Relaxed structures from a DFT study of these cases:
- MoO2Cl2 adsorbed on a full inhibitor layer of acetylacetone (enol) (bound by Hacac + OH* → C5H7O2* + H2O; 3.1 per nm²) on amorphous Ta2O5 with 4.7 OH per nm²
- the reaction O-H* + MoO2Cl2 → O-MoO2Cl* + HCl at a full inhibitor layer of acetylacetone (enol) (bound by Hacac + OH* → C5H7O2* + H2O; 3.1 per nm²) on amorphous Ta2O5 with 4.7 OH per nm²
- the reaction [C5H7O2]* + MoO2Cl2 → Cl* + [C5H7O2]MoO2Cl* at a full inhibitor layer of acetylacetone (enol) (bound by Hacac + OH* → C5H7O2* + H2O; 3.1 per nm²) on amorphous Ta2O5 with 4.7 OH per nm²
- MoO2Cl2 adsorbed on a full inhibitor layer of acetylacetone (enol) (bound by Hacac + OH* → C5H7O2* + H2O; 3.1 per nm²), less one molecule per cell, on amorphous Ta2O5 with 4.7 OH per nm²
- the reaction O-H* + MoO2Cl2 → O-MoO2Cl* + HCl at a full inhibitor layer of acetylacetone (enol) (bound by Hacac + OH* → C5H7O2* + H2O; 3.1 per nm²), less one molecule per cell, on amorphous Ta2O5 with 4.7 OH per nm²
- the reaction O-H* + MoO2Cl2 → O-MoOCl2(OH)* at a full inhibitor layer of acetylacetone (enol) (bound by Hacac + OH* → C5H7O2* + H2O; 3.1 per nm²), less one molecule per cell, on amorphous Ta2O5 with 4.7 OH per nm²
- the reaction [C5H7O2]* + MoO2Cl2 → Cl* + [C5H7O2]MoO2Cl* at a full inhibitor layer of acetylacetone (enol) (bound by Hacac + OH* → C5H7O2* + H2O; 3.1 per nm²), less one molecule per cell, on amorphous Ta2O5 with 4.7 OH per nm²

They can include metastable forms and reference structures, such as a clean host or a free molecule. Learned potentials proposed many of the starting structures, and made any amorphous part.

A slab (C20Cl2H36MoO72Ta24), relaxed in r2SCAN+rVV10 with the first 49 atoms held:
155
Lattice="11.1278 0 0 -0.443 11.4116 0 0 0 30" pbc="T T F"
H 3.724 9.519 6
H 2.882 7.387 6.176
O 2.842 9.295 6.318
O 2.924 6.495 6.567
H 0.595 9.244 6.573
H 1.854 0.684 7.546
O 0.745 9.534 7.479
H 6.773 5.905 7.679
O 9.882 7.999 7.74
O 7.698 6.181 7.752
O 4.599 10.291 7.785
O 2.536 0.328 8.125
O 4.84 5.154 8.054
Ta 2.679 9.712 8.248
Ta 3.183 6.081 8.387
O 7.596 0.341 8.471
O 9.711 10.951 8.577
H 5.228 4.593 8.747
O 1.61 5.16 8.701
O 10.525 2.332 8.774
O 10.202 5.142 8.752
Ta 9.133 6.652 8.841
O 3.209 7.957 8.753
Ta 5.841 0.005 9.033
O 1.934 2.64 8.963
Ta 10.502 9.309 9.037
O 4.866 1.625 9.154
Ta 9.224 1.087 9.33
Ta 0.371 3.85 9.551
O 7.918 2.576 9.663
O 1.227 9.525 9.707
Ta 3.028 1.444 9.814
O 8.508 8.423 9.819
O 3.427 10.754 9.916
O -0.254 7.551 10.129
O 3.652 5.793 10.381
O 8.093 5.995 10.474
O 5.946 4.169 10.618
O 5.814 10.594 10.649
Ta 7.89 4.029 10.814
O 9.86 3.814 10.904
O 9.649 0.663 11.041
O 5.704 8.032 10.97
O 10.435 9.963 11.014
O 1.763 1.004 11.234
O 3.557 2.826 11.165
O 1.224 3.877 11.188
Ta 7.494 7.897 11.373
O 2.809 8.551 11.393
Ta 4.342 4.621 11.552
Ta 0.814 8.439 11.563
Ta 4.323 9.601 11.659
Ta 0.243 0.01 12.194
O -0.069 2.028 12.535
O 7.745 9.424 12.455
O 7.99 3.489 12.563
O 1.36 6.791 12.551
Ta 1.953 2.707 12.695
O 1 9.981 12.702
O 3.708 11.104 12.682
O 10.31 8.051 12.785
O 5.369 5.584 12.856
Ta 10.012 3.571 12.993
O 2.945 4.588 12.979
O 9.923 5.426 12.983
O 7.714 6.85 13.031
O 4.806 8.87 13.379
O 3.615 2.248 13.585
O 1.593 0.864 13.693
O 9.767 11.073 13.703
O 0.756 3.93 13.767
Ta 1.777 5.789 14.066
Ta 9.678 6.957 14.128
Ta 8.262 10.128 14.142
O 6.83 11.37 14.248
Ta 3.387 0.471 14.304
Ta 6.523 5.894 14.315
O 9.329 3.169 14.737
O 2.993 7.066 14.748
O 6.405 4.112 14.975
O 0.166 6.491 14.998
O 8.729 8.482 14.957
O 3.059 10.046 15.039
O 8.345 5.694 15.213
Ta 4.188 8.534 15.175
O 5.632 7.068 15.375
O 5.007 0.818 15.473
O 2.33 4.467 15.683
Ta 6.655 0.32 16.043
H 0.09 0.373 16.028
O 2.515 1.365 15.976
Ta 8.01 3.777 15.969
O 5.757 9.665 15.999
O 8.233 10.826 16.162
O 7.462 2.005 16.427
H 1.12 7.964 16.648
H 6.366 9.146 16.606
H 10.1 1.478 16.794
H 1.214 9.699 16.797
C 10.62 0.528 16.932
C 2.454 4.305 16.938
O 3.633 8.417 17.096
C 9.188 10.846 17.104
C 2.709 1.759 17.174
O 9.394 3.957 17.44
O 6.905 4.736 17.443
C 1.3 8.766 17.365
H 3.203 6.205 17.476
C 2.646 3.085 17.609
H 1.456 6.057 17.579
O 7.393 8.49 17.681
H 0.149 0.606 17.794
C 2.396 5.538 17.781
H 3.836 0.11 17.876
C 2.676 8.682 17.94
O 6.444 0.007 18.055
H 0.533 8.753 18.136
C 9.209 9.976 18.138
C 2.961 0.687 18.184
H 1.682 11.399 18.186
C 8.27 8.916 18.435
H 5.715 10.523 18.395
C 7.094 5.111 18.647
O 5.454 2.458 18.675
H 2.804 3.196 18.673
C 9.409 4.346 18.675
H 0.27 3.588 18.799
H 2.478 5.335 18.847
H 5.719 6.69 18.813
H 9.969 10.157 18.888
H 3.122 1.065 19.189
H 5.059 5.084 19.163
C 8.32 4.932 19.296
C 5.922 5.736 19.312
C 2.909 8.857 19.28
O 5.254 9.205 19.281
C 10.68 4.119 19.421
Cl 8.615 1.197 19.738
Mo 6.285 1.424 19.717
H -0.02 5.076 19.733
C 8.43 8.329 19.814
H 9.383 7.796 19.888
H 2.043 8.924 19.928
C 4.203 8.971 19.897
H 7.609 7.655 20.034
H 10.474 3.543 20.325
H 8.409 5.212 20.335
O 5.206 0.344 20.437
H 6.085 5.9 20.375
H 8.452 9.135 20.55
C 4.25 8.807 21.395
Cl 6.484 2.874 21.523
H 3.879 7.82 21.685
H 5.267 8.945 21.752
H 3.602 9.549 21.866

A slab (C20Cl2H36MoO72Ta24), relaxed in r2SCAN+rVV10 with the first 49 atoms held:
155
Lattice="11.1278 0 0 -0.443 11.4116 0 0 0 30" pbc="T T F"
H 3.724 9.519 6
H 2.882 7.387 6.176
O 2.842 9.295 6.318
O 2.924 6.495 6.567
H 0.595 9.244 6.573
H 1.854 0.684 7.546
O 0.745 9.534 7.479
H 6.773 5.905 7.679
O 9.882 7.999 7.74
O 7.698 6.181 7.752
O 4.599 10.291 7.785
O 2.536 0.328 8.125
O 4.84 5.154 8.054
Ta 2.679 9.712 8.248
Ta 3.183 6.081 8.387
O 7.596 0.341 8.471
O 9.711 10.951 8.577
H 5.228 4.593 8.747
O 1.61 5.16 8.701
O 10.525 2.332 8.774
O 10.202 5.142 8.752
Ta 9.133 6.652 8.841
O 3.209 7.957 8.753
Ta 5.841 0.005 9.033
O 1.934 2.64 8.963
Ta 10.502 9.309 9.037
O 4.866 1.625 9.154
Ta 9.224 1.087 9.33
Ta 0.371 3.85 9.551
O 7.918 2.576 9.663
O 1.227 9.525 9.707
Ta 3.028 1.444 9.814
O 8.508 8.423 9.819
O 3.427 10.754 9.916
O -0.254 7.551 10.129
O 3.652 5.793 10.381
O 8.093 5.995 10.474
O 5.946 4.169 10.618
O 5.814 10.594 10.649
Ta 7.89 4.029 10.814
O 9.86 3.814 10.904
O 9.649 0.663 11.041
O 5.704 8.032 10.97
O 10.435 9.963 11.014
O 1.763 1.004 11.234
O 3.557 2.826 11.165
O 1.224 3.877 11.188
Ta 7.494 7.897 11.373
O 2.809 8.551 11.393
Ta 4.344 4.622 11.553
Ta 0.815 8.441 11.563
Ta 4.324 9.6 11.663
Ta 0.244 0.013 12.192
O 7.751 9.426 12.449
O -0.071 2.029 12.533
O 1.358 6.788 12.549
O 7.989 3.48 12.56
Ta 1.954 2.708 12.694
O 1 9.983 12.701
O 3.712 11.108 12.678
O 10.31 8.055 12.788
O 5.363 5.594 12.858
Ta 10.01 3.571 12.992
O 2.944 4.586 12.977
O 9.912 5.427 12.977
O 7.71 6.855 13.033
O 4.797 8.871 13.39
O 3.619 2.25 13.581
O 1.594 0.868 13.689
O 9.766 11.08 13.701
O 0.754 3.932 13.766
Ta 1.777 5.786 14.062
Ta 9.674 6.954 14.124
Ta 8.267 10.124 14.137
O 6.812 11.336 14.249
Ta 3.389 0.475 14.3
Ta 6.509 5.912 14.324
O 9.323 3.182 14.736
O 2.992 7.06 14.743
O 6.389 4.14 14.99
O 0.16 6.475 14.992
O 8.726 8.482 14.96
O 3.034 10.048 15.024
O 8.334 5.707 15.219
Ta 4.168 8.543 15.187
O 5.622 7.085 15.391
O 4.998 0.804 15.486
O 2.346 4.447 15.683
H 0.163 0.243 15.997
Ta 6.655 0.318 16.045
O 2.516 1.368 15.966
Ta 8.01 3.792 15.971
O 5.7 9.68 16.063
O 8.232 10.828 16.154
O 7.437 2.021 16.382
H 10.179 1.454 16.591
H 1.04 7.854 16.554
H 6.311 9.177 16.683
H 1.065 9.591 16.688
C 10.659 0.51 16.851
C 2.513 4.289 16.932
O 3.52 8.417 17.078
C 9.192 10.873 17.09
C 2.703 1.741 17.17
C 1.168 8.667 17.268
O 9.385 3.977 17.427
H 3.357 6.158 17.449
O 6.88 4.709 17.475
C 2.684 3.066 17.609
H 1.611 6.092 17.58
H 0.153 0.656 17.729
C 2.526 5.527 17.769
O 7.365 8.568 17.769
C 2.527 8.649 17.884
H 3.879 0.168 17.958
H 0.379 8.636 18.016
H 1.712 11.291 18.018
O 6.569 0.054 18.07
C 2.916 0.645 18.163
C 9.211 10.041 18.156
H 5.731 10.616 18.41
C 8.309 8.953 18.465
H 2.831 3.174 18.675
C 9.394 4.291 18.687
C 7.09 5.09 18.674
H 2.616 5.328 18.835
O 8.773 1.477 18.935
H 0.374 4.411 18.868
H 5.876 6.79 18.885
H 9.992 10.228 18.882
H 5.041 5.252 19.137
H 2.913 0.987 19.195
C 2.711 8.885 19.224
O 5.021 9.36 19.19
C 8.312 4.866 19.324
C 5.964 5.794 19.338
H 10.792 2.899 19.4
C 10.656 3.984 19.407
H 9.424 7.501 19.56
Cl 5.416 2.262 19.652
C 8.627 8.229 19.749
Mo 7.411 1.05 19.834
H 1.826 8.945 19.846
C 3.976 9.182 19.833
H 7.747 7.701 20.104
H 10.637 4.34 20.434
H 8.403 5.124 20.368
H 6.115 5.896 20.411
H 8.974 8.925 20.512
O 7.158 10.916 20.482
C 3.998 9.327 21.336
H 3.325 10.133 21.643
H 5.008 9.552 21.67
Cl 7.884 2.246 21.762
H 3.634 8.415 21.815

A slab (C20Cl2H36MoO72Ta24), relaxed in r2SCAN+rVV10 with the first 49 atoms held:
155
Lattice="11.1278 0 0 -0.443 11.4116 0 0 0 30" pbc="T T F"
H 3.724 9.519 6
H 2.882 7.387 6.176
O 2.842 9.295 6.318
O 2.924 6.495 6.567
H 0.595 9.244 6.573
H 1.854 0.684 7.546
O 0.745 9.534 7.479
H 6.773 5.905 7.679
O 9.882 7.999 7.74
O 7.698 6.181 7.752
O 4.599 10.291 7.785
O 2.536 0.328 8.125
O 4.84 5.154 8.054
Ta 2.679 9.712 8.248
Ta 3.183 6.081 8.387
O 7.596 0.341 8.471
O 9.711 10.951 8.577
H 5.228 4.593 8.747
O 1.61 5.16 8.701
O 10.525 2.332 8.774
O 10.202 5.142 8.752
Ta 9.133 6.652 8.841
O 3.209 7.957 8.753
Ta 5.841 0.005 9.033
O 1.934 2.64 8.963
Ta 10.502 9.309 9.037
O 4.866 1.625 9.154
Ta 9.224 1.087 9.33
Ta 0.371 3.85 9.551
O 7.918 2.576 9.663
O 1.227 9.525 9.707
Ta 3.028 1.444 9.814
O 8.508 8.423 9.819
O 3.427 10.754 9.916
O -0.254 7.551 10.129
O 3.652 5.793 10.381
O 8.093 5.995 10.474
O 5.946 4.169 10.618
O 5.814 10.594 10.649
Ta 7.89 4.029 10.814
O 9.86 3.814 10.904
O 9.649 0.663 11.041
O 5.704 8.032 10.97
O 10.435 9.963 11.014
O 1.763 1.004 11.234
O 3.557 2.826 11.165
O 1.224 3.877 11.188
Ta 7.494 7.897 11.373
O 2.809 8.551 11.393
Ta 4.344 4.622 11.553
Ta 0.815 8.44 11.563
Ta 4.324 9.599 11.663
Ta 0.244 0.012 12.193
O 7.75 9.425 12.45
O -0.071 2.028 12.533
O 7.989 3.479 12.56
O 1.358 6.788 12.551
Ta 1.954 2.706 12.693
O 1 9.981 12.701
O 3.712 11.108 12.679
O 10.31 8.054 12.788
O 5.362 5.597 12.856
Ta 10.01 3.57 12.992
O 2.945 4.586 12.978
O 9.911 5.426 12.978
O 7.71 6.854 13.033
O 4.797 8.871 13.39
O 3.617 2.25 13.581
O 1.594 0.866 13.689
O 9.767 11.078 13.701
O 0.754 3.931 13.766
Ta 1.777 5.785 14.064
Ta 9.674 6.953 14.124
Ta 8.268 10.124 14.138
O 6.814 11.339 14.248
Ta 3.389 0.473 14.3
Ta 6.509 5.913 14.322
O 9.324 3.18 14.735
O 2.992 7.059 14.746
O 6.389 4.139 14.984
O 0.159 6.476 14.993
O 8.726 8.481 14.961
O 3.034 10.047 15.026
O 8.334 5.706 15.219
Ta 4.168 8.543 15.187
O 5.623 7.086 15.389
O 4.998 0.804 15.486
O 2.338 4.449 15.689
H 0.167 0.233 16.006
Ta 6.656 0.319 16.043
O 2.517 1.368 15.966
Ta 8.007 3.792 15.967
O 5.701 9.682 16.06
O 8.232 10.827 16.154
O 7.437 2.021 16.383
H 10.183 1.447 16.598
H 1.048 7.855 16.561
H 6.313 9.178 16.68
H 1.075 9.593 16.692
C 10.66 0.502 16.858
C 2.489 4.287 16.94
O 3.529 8.415 17.081
C 9.19 10.867 17.093
C 2.699 1.74 17.171
C 1.177 8.669 17.274
O 9.382 3.981 17.424
O 6.873 4.702 17.472
H 3.295 6.17 17.468
C 2.669 3.064 17.614
H 1.55 6.068 17.59
H 0.152 0.644 17.739
C 2.475 5.522 17.782
O 7.357 8.563 17.756
C 2.537 8.649 17.889
H 3.883 0.174 17.966
H 0.388 8.641 18.022
H 1.718 11.283 18.009
O 6.575 0.051 18.069
C 2.914 0.642 18.163
C 9.204 10.031 18.156
H 5.733 10.613 18.407
C 8.303 8.94 18.455
H 2.806 3.169 18.682
C 9.377 4.254 18.693
C 7.077 5.061 18.679
H 2.565 5.318 18.847
O 8.777 1.485 18.938
H 5.873 6.768 18.892
H 9.984 10.215 18.884
H -0.025 3.068 19.006
H 5.026 5.235 19.136
H 2.9 0.98 19.196
C 2.721 8.876 19.23
O 5.032 9.356 19.204
H 0.216 4.792 19.259
C 8.287 4.808 19.337
C 5.953 5.77 19.343
C 10.643 3.966 19.417
H 9.349 7.409 19.501
Cl 5.414 2.233 19.679
C 8.621 8.195 19.726
Mo 7.421 1.034 19.835
C 3.99 9.151 19.844
H 1.836 8.931 19.852
H 7.719 7.73 20.113
H 8.369 5.036 20.389
H 6.101 5.865 20.417
H 10.468 3.853 20.486
H 9.048 8.856 20.479
O 7.189 10.896 20.467
C 4.031 9.204 21.352
H 3.99 8.185 21.748
H 4.956 9.673 21.68
Cl 7.886 2.209 21.781
H 3.168 9.736 21.757

A slab (C20H36O70Ta24), relaxed in r2SCAN+rVV10 with the first 49 atoms held:
150
Lattice="11.1278 0 0 -0.443 11.4116 0 0 0 30" pbc="T T F"
H 3.724 9.519 6
H 2.882 7.387 6.176
O 2.842 9.295 6.318
O 2.924 6.495 6.567
H 0.595 9.244 6.573
H 1.854 0.684 7.546
O 0.745 9.534 7.479
H 6.773 5.905 7.679
O 9.882 7.999 7.74
O 7.698 6.181 7.752
O 4.599 10.291 7.785
O 2.536 0.328 8.125
O 4.84 5.154 8.054
Ta 2.679 9.712 8.248
Ta 3.183 6.081 8.387
O 7.596 0.341 8.471
O 9.711 10.951 8.577
H 5.228 4.593 8.747
O 1.61 5.16 8.701
O 10.525 2.332 8.774
O 10.202 5.142 8.752
Ta 9.133 6.652 8.841
O 3.209 7.957 8.753
Ta 5.841 0.005 9.033
O 1.934 2.64 8.963
Ta 10.502 9.309 9.037
O 4.866 1.625 9.154
Ta 9.224 1.087 9.33
Ta 0.371 3.85 9.551
O 7.918 2.576 9.663
O 1.227 9.525 9.707
Ta 3.028 1.444 9.814
O 8.508 8.423 9.819
O 3.427 10.754 9.916
O -0.254 7.551 10.129
O 3.652 5.793 10.381
O 8.093 5.995 10.474
O 5.946 4.169 10.618
O 5.814 10.594 10.649
Ta 7.89 4.029 10.814
O 9.86 3.814 10.904
O 9.649 0.663 11.041
O 5.704 8.032 10.97
O 10.435 9.963 11.014
O 1.763 1.004 11.234
O 3.557 2.826 11.165
O 1.224 3.877 11.188
Ta 7.494 7.897 11.373
O 2.809 8.551 11.393
Ta 4.341 4.615 11.55
Ta 0.815 8.447 11.563
Ta 4.323 9.602 11.642
Ta 0.237 0.009 12.207
O -0.063 2.027 12.541
O 7.743 9.411 12.465
O 7.986 3.512 12.567
O 1.379 6.798 12.564
Ta 1.955 2.703 12.699
O 1.006 9.984 12.701
O 3.726 11.099 12.674
O 10.327 8.046 12.794
O 5.384 5.54 12.87
Ta 10.018 3.577 12.985
O 2.942 4.595 12.975
O 9.931 5.428 12.994
O 7.719 6.847 13.038
O 4.803 8.836 13.353
O 3.622 2.258 13.583
O 1.611 0.868 13.7
O 9.752 11.05 13.692
O 0.762 3.934 13.779
Ta 1.783 5.796 14.068
Ta 9.677 6.966 14.14
Ta 8.231 10.128 14.162
O 6.865 11.404 14.24
Ta 3.425 0.479 14.303
Ta 6.54 5.868 14.323
O 9.311 3.126 14.705
O 2.993 7.076 14.789
O 0.174 6.479 15.01
O 8.741 8.473 14.985
O 3.085 10.037 15.019
O 6.415 4.112 15.062
Ta 4.224 8.54 15.144
O 8.353 5.688 15.222
O 5.04 0.831 15.421
O 5.621 7.006 15.392
O 2.414 4.419 15.671
O 5.919 9.581 15.793
H 0.201 0.21 15.953
O 2.549 1.329 16.01
Ta 8.055 3.748 15.981
Ta 6.676 0.328 16.083
O 8.279 10.87 16.176
H 10.293 1.515 16.451
O 7.518 2.009 16.486
H 6.413 9.135 16.527
H 1.243 7.931 16.559
H 1.298 9.668 16.693
C 10.725 0.571 16.791
C 2.938 4.291 16.817
C 2.958 1.742 17.149
O 3.751 8.552 17.137
C 9.216 11.003 17.119
O 9.609 4.137 17.225
H 4.353 5.826 17.185
H 2.688 6.348 17.271
C 1.373 8.744 17.276
C 3.15 3.076 17.506
C 3.356 5.536 17.531
H 0.251 0.753 17.641
O 7.064 4.621 17.622
H 0.538 5.746 17.585
H 3.396 11.316 17.734
C 2.725 8.706 17.92
O 7.426 8.729 17.912
O 5.85 11.263 17.854
H 0.568 8.724 18.008
C 3.211 0.68 18.172
C 9.818 4.984 18.18
C 9.171 10.316 18.286
H 2.262 0.204 18.435
H 5.592 10.473 18.386
H 3.545 3.208 18.506
C 0.121 5.254 18.469
H 0.664 4.314 18.588
C 7.443 5.335 18.607
H 3.387 5.411 18.612
C 8.219 9.292 18.666
C 8.793 5.596 18.878
H 6.028 6.84 19.017
H 9.919 10.576 19.026
H 3.687 1.056 19.076
H 0.261 5.892 19.34
C 2.837 8.823 19.287
H 5.526 5.205 19.495
C 6.365 5.897 19.467
O 5.141 9.329 19.571
H 9.041 6.255 19.696
H 1.911 8.796 19.85
C 4.042 9.004 20.041
C 8.267 8.929 20.134
H 7.525 8.174 20.365
H 9.27 8.594 20.415
H 6.719 6.108 20.475
H 8.052 9.824 20.724
C 3.925 8.801 21.539
H 3.649 7.766 21.76
H 4.871 9.038 22.019
H 3.136 9.434 21.952

A slab (C20ClH35MoO72Ta24), relaxed in r2SCAN+rVV10 with the first 49 atoms held:
153
Lattice="11.1278 0 0 -0.443 11.4116 0 0 0 30" pbc="T T F"
H 3.724 9.519 6
H 2.882 7.387 6.176
O 2.842 9.295 6.318
O 2.924 6.495 6.567
H 0.595 9.244 6.573
H 1.854 0.684 7.546
O 0.745 9.534 7.479
H 6.773 5.905 7.679
O 9.882 7.999 7.74
O 7.698 6.181 7.752
O 4.599 10.291 7.785
O 2.536 0.328 8.125
O 4.84 5.154 8.054
Ta 2.679 9.712 8.248
Ta 3.183 6.081 8.387
O 7.596 0.341 8.471
O 9.711 10.951 8.577
H 5.228 4.593 8.747
O 1.61 5.16 8.701
O 10.525 2.332 8.774
O 10.202 5.142 8.752
Ta 9.133 6.652 8.841
O 3.209 7.957 8.753
Ta 5.841 0.005 9.033
O 1.934 2.64 8.963
Ta 10.502 9.309 9.037
O 4.866 1.625 9.154
Ta 9.224 1.087 9.33
Ta 0.371 3.85 9.551
O 7.918 2.576 9.663
O 1.227 9.525 9.707
Ta 3.028 1.444 9.814
O 8.508 8.423 9.819
O 3.427 10.754 9.916
O -0.254 7.551 10.129
O 3.652 5.793 10.381
O 8.093 5.995 10.474
O 5.946 4.169 10.618
O 5.814 10.594 10.649
Ta 7.89 4.029 10.814
O 9.86 3.814 10.904
O 9.649 0.663 11.041
O 5.704 8.032 10.97
O 10.435 9.963 11.014
O 1.763 1.004 11.234
O 3.557 2.826 11.165
O 1.224 3.877 11.188
Ta 7.494 7.897 11.373
O 2.809 8.551 11.393
Ta 4.342 4.615 11.551
Ta 0.821 8.445 11.565
Ta 4.322 9.603 11.666
Ta 0.24 0.02 12.185
O 11.047 2.035 12.518
O 7.78 9.417 12.457
O 7.979 3.516 12.569
O 1.373 6.791 12.57
Ta 1.943 2.713 12.695
O 1.013 9.996 12.688
O 3.696 11.117 12.657
O 10.336 8.065 12.81
O 5.381 5.542 12.884
Ta 10.015 3.576 12.992
O 2.943 4.591 12.97
O 9.935 5.437 12.974
O 7.725 6.854 13.033
O 4.787 8.875 13.387
O 3.584 2.254 13.593
O 1.56 0.877 13.686
O 9.792 11.067 13.714
O 0.757 3.931 13.782
Ta 1.792 5.783 14.072
Ta 9.701 6.948 14.133
Ta 8.299 10.105 14.144
O 6.846 11.329 14.189
Ta 3.345 0.455 14.282
Ta 6.528 5.915 14.329
O 9.315 3.146 14.701
O 3.015 7.045 14.753
O 0.179 6.47 15.015
O 8.748 8.468 14.983
O 3.037 10.048 15.004
O 6.375 4.204 15.149
O 8.358 5.697 15.214
Ta 4.171 8.546 15.201
O 4.99 0.852 15.391
O 5.664 7.126 15.365
O 2.441 4.384 15.683
Ta 6.631 0.334 15.942
O 2.488 1.24 16.002
Ta 8.059 3.788 15.989
O 5.686 9.714 16.027
H 0.102 0.282 16.17
O 8.218 10.83 16.166
O 7.495 2 16.305
H 0.917 8.061 16.564
H 1.252 9.778 16.623
H 10.116 1.524 16.674
H 6.282 9.254 16.712
C 3.038 4.206 16.788
C 10.562 0.579 16.986
C 2.926 1.651 17.138
O 9.7 4.101 17.149
H 4.601 5.606 17.105
O 3.502 8.416 17.068
C 1.178 8.88 17.241
C 9.067 10.964 17.188
H 2.997 6.273 17.291
C 3.201 2.971 17.47
C 3.598 5.397 17.493
O 7.187 4.412 17.746
O 7.234 8.657 17.772
H 3.392 11.25 17.78
O 6.468 0.125 17.941
H 0.021 0.733 17.889
H 0.67 5.507 17.891
C 2.497 8.595 17.887
H 0.385 9.003 17.977
C 3.138 0.585 18.169
H 2.194 0.06 18.336
C 9.945 4.606 18.312
C 8.965 10.217 18.319
H 3.639 3.081 18.454
H 0.795 3.864 18.482
C 8.113 9.063 18.535
C 0.255 4.804 18.621
H 3.693 5.244 18.565
C 7.588 4.809 18.9
H 3.511 0.977 19.112
H 9.679 10.44 19.102
C 8.944 4.945 19.206
C 2.619 8.51 19.246
O 8.302 1.801 19.421
Mo 6.868 0.906 19.53
H 5.987 6.029 19.536
H 9.191 7.551 19.547
O 4.895 7.882 19.463
H 0.416 5.185 19.627
C 8.409 8.278 19.784
H 1.723 8.705 19.824
O 5.626 1.993 19.924
H 5.822 4.311 19.926
C 6.531 5.139 19.88
C 3.83 8.205 19.982
H 7.511 7.747 20.093
H 9.22 5.299 20.187
H 8.774 8.917 20.588
H 6.941 5.336 20.869
Cl 6.554 10.803 21.22
C 3.713 8.3 21.491
H 3.491 9.329 21.786
H 2.892 7.678 21.857
H 4.647 7.989 21.953

A slab (C20H36O70Ta24), relaxed in r2SCAN+rVV10 with the first 49 atoms held:
150
Lattice="11.1278 0 0 -0.443 11.4116 0 0 0 30" pbc="T T F"
H 3.724 9.519 6
H 2.882 7.387 6.176
O 2.842 9.295 6.318
O 2.924 6.495 6.567
H 0.595 9.244 6.573
H 1.854 0.684 7.546
O 0.745 9.534 7.479
H 6.773 5.905 7.679
O 9.882 7.999 7.74
O 7.698 6.181 7.752
O 4.599 10.291 7.785
O 2.536 0.328 8.125
O 4.84 5.154 8.054
Ta 2.679 9.712 8.248
Ta 3.183 6.081 8.387
O 7.596 0.341 8.471
O 9.711 10.951 8.577
H 5.228 4.593 8.747
O 1.61 5.16 8.701
O 10.525 2.332 8.774
O 10.202 5.142 8.752
Ta 9.133 6.652 8.841
O 3.209 7.957 8.753
Ta 5.841 0.005 9.033
O 1.934 2.64 8.963
Ta 10.502 9.309 9.037
O 4.866 1.625 9.154
Ta 9.224 1.087 9.33
Ta 0.371 3.85 9.551
O 7.918 2.576 9.663
O 1.227 9.525 9.707
Ta 3.028 1.444 9.814
O 8.508 8.423 9.819
O 3.427 10.754 9.916
O -0.254 7.551 10.129
O 3.652 5.793 10.381
O 8.093 5.995 10.474
O 5.946 4.169 10.618
O 5.814 10.594 10.649
Ta 7.89 4.029 10.814
O 9.86 3.814 10.904
O 9.649 0.663 11.041
O 5.704 8.032 10.97
O 10.435 9.963 11.014
O 1.763 1.004 11.234
O 3.557 2.826 11.165
O 1.224 3.877 11.188
Ta 7.494 7.897 11.373
O 2.809 8.551 11.393
Ta 4.34 4.614 11.55
Ta 0.815 8.447 11.563
Ta 4.323 9.602 11.642
Ta 0.238 0.01 12.206
O -0.063 2.028 12.54
O 7.745 9.412 12.463
O 7.986 3.512 12.567
O 1.379 6.798 12.565
Ta 1.954 2.706 12.701
O 1.006 9.985 12.7
O 3.725 11.099 12.674
O 10.327 8.047 12.795
O 5.384 5.54 12.87
Ta 10.019 3.578 12.984
O 2.942 4.595 12.975
O 9.931 5.429 12.993
O 7.72 6.848 13.038
O 4.802 8.837 13.354
O 3.621 2.259 13.585
O 1.61 0.87 13.701
O 9.754 11.053 13.692
O 0.762 3.935 13.779
Ta 1.783 5.797 14.07
Ta 9.676 6.967 14.14
Ta 8.234 10.129 14.159
O 6.863 11.399 14.24
Ta 3.424 0.479 14.303
Ta 6.539 5.868 14.323
O 9.312 3.127 14.705
O 2.992 7.076 14.792
O 0.173 6.48 15.01
O 8.741 8.474 14.984
O 3.083 10.038 15.02
O 6.413 4.113 15.064
Ta 4.222 8.541 15.146
O 8.353 5.688 15.222
O 5.039 0.83 15.422
O 5.62 7.007 15.391
O 2.414 4.418 15.672
O 5.911 9.582 15.801
H 0.179 0.225 15.939
O 2.547 1.326 16.012
Ta 8.055 3.748 15.98
Ta 6.675 0.327 16.083
O 8.277 10.868 16.176
H 10.289 1.519 16.498
O 7.521 2.008 16.482
H 1.248 7.939 16.546
H 6.408 9.136 16.533
H 1.286 9.674 16.717
C 10.723 0.564 16.8
C 2.942 4.29 16.816
C 2.961 1.74 17.149
O 3.747 8.551 17.138
C 9.214 10.992 17.12
O 9.612 4.134 17.224
H 4.358 5.824 17.181
H 2.692 6.345 17.272
C 1.37 8.738 17.28
C 3.156 3.074 17.504
C 3.362 5.534 17.53
H 0.266 0.717 17.642
O 7.067 4.614 17.626
H 0.539 5.747 17.606
H 3.386 11.308 17.734
C 2.721 8.701 17.922
O 7.416 8.718 17.907
O 5.851 11.269 17.857
H 0.564 8.696 18.011
C 3.212 0.679 18.175
C 9.822 4.968 18.189
C 9.169 10.297 18.282
H 2.261 0.212 18.447
H 5.59 10.48 18.39
H 3.557 3.206 18.501
C 0.125 5.236 18.48
H 0.671 4.295 18.578
C 7.447 5.317 18.62
H 3.396 5.408 18.61
C 8.215 9.275 18.66
C 8.797 5.571 18.896
H 6.024 6.813 19.034
H 9.92 10.551 19.021
H 3.697 1.053 19.073
C 2.835 8.817 19.29
H 0.267 5.856 19.364
H 5.532 5.176 19.51
C 6.368 5.873 19.483
O 5.137 9.337 19.573
H 9.045 6.219 19.723
H 1.91 8.786 19.854
C 4.04 9.005 20.042
C 8.266 8.907 20.126
H 7.538 8.137 20.352
H 9.274 8.59 20.41
H 6.721 6.083 20.49
H 8.032 9.796 20.717
C 3.924 8.802 21.54
H 3.636 7.771 21.763
H 4.874 9.029 22.019
H 3.144 9.445 21.955
